First-principles data

Q: What does r²SCAN give for monoclinic intermetallic Mg₂Ag₆Zn₃ (space group C2/m)?
A: The resistivity times mean free path along worst axis is 12.4 ×10⁻¹⁶ Ω m².

Task: estimate the r²SCAN result for cubic molybdenum manganese nitride MoMn₃N (space group Pm3̄m).
Answer: nearest neighbours (Mn–N) 1.96 Å and nearest neighbours (Mo–Mn) 2.77 Å

Task: estimate the r²SCAN result for Ca2Ni2Ge (space group C2/c).
Answer: quadrupole coupling size (Ni) 13.8 MHz, highest NQR line (Ni) 7.79 MHz, field gradient Vzz (Ge) -5.34 ×10²¹ V/m², field gradient's asymmetry (Ge) 0.35, quadrupole coupling size (Ge) 25.3 MHz and highest NQR line (Ge) 4.17 MHz

Q: What does r2SCAN with spin–orbit coupling give for monoclinic C₃H₄F₃NO (space group P2₁/c)?
A: The r2SCAN gap with the coupling is 5.50 eV.

Task: estimate the r2SCAN+rVV10 result for rhombohedral rubidium scandium gallium bromide Rb₂ScGaBr₆ (space group R3̄).
Answer: electrons per atom (filled shells, Br 4p) 5.5 and band centre from the valence band top (filled shells, Br 4p) -2.24 eV

Task: estimate the r²SCAN result for trigonal Ag1 At1 Mn1 O6 (space group P312).
Answer: sizes of spin moments (with spin-orbit coupling, Mn) 2.43 μB and net spin moment (with spin-orbit coupling) 2.94 μB per formula unit

Q: What does r2SCAN+rVV10 give for triclinic C₁₄H₁₂BBrF₄O₂ (space group P1̄)?
A: The nearest neighbours (C–H) is 1.08 Å, the nearest neighbours (C–O) is 1.22 Å, the nearest neighbours (C–C) is 1.38 Å, the nearest neighbours (B–F) is 1.40 Å and the nearest neighbours (C–Br) is 1.93 Å.

Task: estimate the r²SCAN result for orthorhombic barium nickel arsenide BaNi₅As₂ (space group Immm).
Answer: magnetic moment 0.13 μB per atom

Task: estimate the r2SCAN+U result for Cu3Mn4ThO12 (space group Im-3).
Answer: absorption of a small sphere in water (400 to 700 nm) 9.6 μm²/μm³ and absorption of a small sphere in water (700 to 1350 nm) 13 μm²/μm³

Task: estimate the r2SCAN+rVV10 result for CrUSe4 (space group P2/m).
Answer: formation energy -1.08 eV per atom

Q: What does r2SCAN with spin–orbit coupling give for triclinic C₁₄H₁₆Cl₂PtS₂ (space group P1̄)?
A: The r2SCAN gap with the coupling is 2.65 eV.

Q: What does r2SCAN+rVV10 give for monoclinic protactinium hafnium selenide PaHf₂Se₆ (space group C2/m)?
A: The nearest neighbours (Hf–Se) is 2.65 Å and the nearest neighbours (Pa–Se) is 2.83 Å.

Q: What does r2SCAN+rVV10 give for cubic ordered Cd₀.₇₅Zn₀.₂₅Te (space group P4̄3m)?
A: The bulk over shear modulus is 2.87, the longitudinal sound speed is 3.38 km/s, the transverse sound speed is 1.65 km/s, the mean sound speed is 1.85 km/s, the Debye temperature is 172 K and the minimum lattice thermal conductivity is 0.36 W/(m K).

Task: estimate the r2SCAN+rVV10 result for tetragonal lanthanum yttrium antimonide La₂YSb₂ (space group P4/mbm).
Answer: calculated band gap 0.00 eV

Task: estimate the r²SCAN result for tetragonal niobium vanadium boride Nb₂VB₂ (space group P4/mbm).
Answer: resistivity times mean free path along worst axis 16.6 ×10⁻¹⁶ Ω m²

Task: estimate the r²SCAN result for monoclinic intermetallic Sr₂CuAu₆Sn (space group C2/m).
Answer: states at the Fermi level per eV per atom of its element (Sr 4d) 0.38, states at the Fermi level per eV per atom of its element (Cu 3d) 0.098, states at the Fermi level per eV per atom of its element (Au 5d) 0.072, states at the Fermi level per eV per atom of its element (Sn 5s) 0.071 and states at the Fermi level per eV per atom of its element (Sn 5p) 0.57

Q: What does r²SCAN give for monoclinic rubidium sodium zinc oxide RbNaZn₃O₄ (space group Cm)?
A: The nearest neighbours (Zn–O) is 1.90 Å, the nearest neighbours (Na–O) is 2.19 Å and the nearest neighbours (Rb–O) is 2.84 Å.

Q: What does r2SCAN+U give for K2CaNpF8 (space group I-4m2)?
A: The energy above hull is 28 meV/atom and the density is 4.51 g/cm³.

Task: estimate the r²SCAN result for Cu4Au3In (space group Pmma).
Answer: field gradient Vzz (In) 1.52 ×10²¹ V/m², field gradient's asymmetry (In) 0.23, quadrupole coupling size (In) 28.4 MHz and highest NQR line (In) 4.71 MHz

Q: What does r²SCAN give for tetragonal intermetallic Pt₄Cd₃Al (space group P4/mmm)?
A: The permittivity at 633 nm (ε1) is -6.4 and the permittivity at 633 nm (ε2) is 14.

Q: What does r²SCAN give for hexagonal Ce1 H1 Po1 (space group P6̄m2)?
A: The mean Bader basin volume (Ce) is 21.4 Å³, the mean Bader basin volume (H) is 9.5 Å³ and the mean Bader basin volume (Po) is 39.5 Å³.

Q: What does HSE give for AgSe2Br6 (space group P-1)?
A: The calculated least direct gap is 0.89 eV.

Task: estimate the r2SCAN+rVV10 result for monoclinic cesium cerium hafnium selenide Cs₂Ce₂HfSe₆ (space group C2/m).
Answer: nearest neighbours (Hf–Se) 2.70 Å, nearest neighbours (Ce–Se) 2.97 Å and nearest neighbours (Cs–Se) 3.57 Å

Q: What does r²SCAN give for Mn2Fe (space group P-62m)?
A: The magnetisation is 2.82 T and the spin polarisation at Fermi level is -13 %.